Simulation summary

r²SCAN+D4 run on C2H8ClN5O (P-1), -1.5% uniaxial strain along [001] finished: directional harmonic mean hole mass ⟨1/m_h*⟩⁻¹ = 3.983 m_e, strain energy E_s = 0.249 meV atom⁻¹, uniaxial stress (tension positive) = -0.599 GPa
MACE-MPA-0 (machine-learned potential) run on Tl2CdTiS4 (I-42m) finished: mean atomic volume = 25.9 Å3/atom